Computed values

compound; case; functional; remark; thermodynamic charge-state transition energy (0/-1) from the valence band top of Si0.75Ge0.25 [eV]; thermodynamic charge-state transition energy (-1/-2) from the valence band top of Si0.75Ge0.25 [eV]
Si monovacancy in the vicinity of the Si0.75Ge0.25(001)/SiO2 interface with Si0.75Ge0.25 biaxially strained to the Si lattice parameter; Si0.75Ge0.25 side of interface 2, d = 8.9 Å, NN = 1 Ge + 3 Si; DFT-r2SCAN; "one site in one model; a nearby site is lower; a lower state of another sort isn't counted; not converged with the cell's size; the same calculation in HSE06 missed its lab check"; 0.21; 0.38